compound; symmetry; case; functional; remark; result
Ga₃AlP₂As₂; R3m, no. 160; -; r²SCAN+D3(BJ)-ATM; -; V/N 21.3 Å³ per atom
PtZn2Cu; Cmmm; -; PET-OMat-S (machine-learned potential); without LO-TO splitting; highest Γ-point phonon frequency 225 1/cm
V₂MoO₈; Cmm2, no. 35; uniaxial strain ∥ [010]: -1.5%; evGW0@r²SCAN; -; calculated smallest valence-to-conduction band gap at the same k-point 3.007 eV
TiSTe; P3m1, no. 156; -; rVV10; without LO-TO splitting; highest Γ-point phonon frequency 333 1/cm
RhAsSe; P2₁3, no. 198; at 5 GPa; r²SCAN+D3(BJ); -; "frequency of the lowest Γ-point optical mode (negative values denote imaginary frequencies) 133.0 1/cm; mean high-frequency relative permittivity 17.88; long-wavelength refractive index n_∞ averaged over polarisation directions 4.229; signed birefringence (n_ε − n_ω) 0.000"
In₆P₃AsSb₂; P3m1, no. 156; uniaxial strain ∥ [11̄00]: -1%; HISS; doubtful: the result may have an error that comes from the set-up or the analysis; "elastic strain energy 1.062 meV atom⁻¹; stress along the uniaxial loading direction (positive for tension) -1.125 GPa"
ordered Sr₁.₇₅Ca₀.₂₅As; R3m, no. 160; -; r²SCAN+SOC; -; V/N 44.1 Å³ per atom
cadmium carbodiimide (CdCN₂); R3̄m, no. 166; ε_biax = -0.8% in the (112̄0) plane; TM; -; "elastic strain energy 1.030 meV atom⁻¹; mean in-plane normal stress in the tension-positive convention -1.417 GPa"
NaCl-type lanthanum monoxide; -; ε_biax = -3% in the (001) plane; r²SCAN; -; "volumetric mass density 7.883 g cm⁻³; average nearest-neighbour interatomic distance 2.497 Å; d_min(O–first shell) 2.497 Å; largest O–ligand distance in the first coordination shell 2.616 Å; perpendicular strain ε_⊥ along the (001) normal 1.633 %"
WPt₂Cu; P4/mmm, no. 123; ε_biax = -0.75% in the (100) plane; r²SCAN; -; calculated band-gap energy 0.00 eV
HfPdGe; P6₃mc, no. 186; -; r²SCAN; doubtful; "phonon-limited in-plane resistivity ρ_ab at 300 K 48.41 μΩ-cm; c-axis resistivity due to electron-phonon scattering at 300 K 125.8 μΩ-cm; electron-phonon mass enhancement parameter λ 0.415; electron mean free path λ (300 K) 25.82 nm"
HfVW2; Cmmm; -; PBEsol; without LO-TO splitting; highest Γ-point phonon frequency 257 1/cm
Br2ICl; C2/m; -1.5% biaxial strain in the (001) plane; rVV10; doubtful: it relaxed to a cell whose proportions differ from the given one's by over 8%; "elastic strain energy 0.842 meV atom⁻¹; mean in-plane normal stress in the tension-positive convention -0.279 GPa"
Al4BSb5; R3m; -; optB86b-vdW; -; DOS within ~0.2 eV of E_F 0.035 states/eV per atom
TaMo₂N₃; R32, no. 155; -; PET-OMat-S (machine-learned potential); -; formation energy from the elements -0.70 eV/atom
BaMgPd2Zn2; P-3m1; +1% biaxial strain in the (11-20) plane; GAM; without LO-TO splitting; highest Γ-point phonon frequency 231 1/cm
BaMo₂O₄; Cmcm, no. 63; -; HSE06; -; formation energy from the elements -1.79 eV/atom
gadolinium orthovanadate (GdVO₄); P4/nbm, no. 125; -; PBEsol+SOC; -; "maximum site-projected spin moment 6.741 μB; largest magnitude of the atomic orbital moment μ_L 0.014 μB"
BaAl₂Ga₂; I4/mmm, no. 139; -; PBEsol; -; formation energy from the elements -0.41 eV/atom
ordered Hg₀.₅Zn₀.₅Se; Pmc2₁, no. 26; -; HSE06; -; V/N 26.1 Å³ per atom
Li₅PS; P4/mmm, no. 123; uniaxial strain ∥ [001]: +0.8%; PBEsol; -; static dielectric constant ε_0 14.6
Ca2YAuO6; Fm-3m; -; r²SCAN; -; V/N 13.7 Å³ per atom
ordered NbS₁.₂₅Se₀.₇₅; P3m1, no. 156; -; r²SCAN+D3(BJ); -; calculated band-gap energy 0.00 eV
SnSbTe₃; P2₁/m, no. 11; -; HSE12+SOC; -; calculated band-gap energy 0.00 eV
Cd₂Mg₅Se₇; R3m, no. 160; -; LDA; -; hole effective mass (harmonic mean over directions) 0.435 m_0
Ca₂PdSn; P4/mmm, no. 123; -; PBEsol; without LO-TO splitting; highest Γ-point phonon frequency 198 1/cm
barium titanium selenide (BaTiSe₃); P4mm, no. 99; -; WC; -; formation energy from the elements -1.57 eV/atom
Mg₂Sn₂Se₃Te; Cm, no. 8; ε_biax = -3% in the (100) plane; PBEsol; -; V/N 24.1 Å³ per atom
tetragonal perovskite strontium hafnium oxide; -; ε_biax = -1.5% in the (110) plane; PET-OMat-S (machine-learned potential); -; V/N 13.6 Å³ per atom
NaAg₂AlCl₆; R3, no. 146; -; r²SCAN; -; frequency of the lowest Γ-point optical mode (negative values denote imaginary frequencies) 34.08 1/cm
lithium hydroselenide (LiHSe); Cc, no. 9; uniaxial strain ∥ [001]: +0.8%; LAK; -; calculated smallest valence-to-conduction band gap at the same k-point 3.417 eV
Ti₂TaNbN₄; I4/mmm, no. 139; -; MACE-MPA-0 (machine-learned potential); without LO-TO splitting; highest Γ-point phonon frequency 579 1/cm